[r2SCAN] low-density amorphous InGaZnO4 (5.53 g/cm³), 12 O atoms (those within 4 Å of the defect) at an O vacancy (charge +2; the missing O was bonded to 3 In and 1 Ga; nearest metals Ga at 2.1 Å, In at 2.4 Å, In at 2.4 Å, In at 2.6 Å and In at 3.1 Å) (remark: not checked against measurements; a learned potential made the glass; without the cell's charged background, about 0.2 eV higher per unit of positive charge): average initial-state O 1s BE shift vs. the same atoms in the defect-free cell = 0.41 eV